DFT results

compound	case	functional	remark	equilibrium charge state over the entire bandgap of amorphous InGaZn4O7 [e]
O-deficient site (V_O) with 2 F added, close to the a-Al2O3/a-InGaZn4O7 interface	0.1 Å into the a-Al2O3 from interface 1	DFT (r2SCAN)	one site in one model; shallow levels aren't counted	0.00